First-principles data

PET-OMat-S (machine-learned potential) run on In3PAs2 (P-3m1) finished: elastic constant C44 = 32.32 GPa, Poisson's ratio (Hill average) = 0.359, longitudinal speed of sound in a polycrystal = 3.561 km/s, transverse speed of sound in a polycrystal = 1.669 km/s, elastic Debye temperature = 197.0 K
Stillinger-Weber (force field) run on Cd2Hg4S3Se3 (No. 156) finished: elastic constant C44 = 22.76 GPa, Poisson's ratio (Hill average) = 0.312, longitudinal speed of sound in a polycrystal = 3.620 km/s, transverse speed of sound in a polycrystal = 1.891 km/s, elastic Debye temperature = 211.5 K
PET-MAD-S 1.6 (machine-learned potential) run on Ge7SiC4 (P3m1) finished: elastic constant C44 = 55.13 GPa, Poisson's ratio (Hill average) = 0.245, Vickers hardness (empirical estimate) = 10.06 GPa, longitudinal speed of sound in a polycrystal = 6.062 km/s, transverse speed of sound in a polycrystal = 3.521 km/s, elastic Debye temperature = 471.1 K
GGA-PBEsol run on MnFe3Co3Pt (No. 99) (remark: not the ground state) finished: elastic constant C44 = 94.91 GPa, Poisson's ratio (Hill average) = 0.332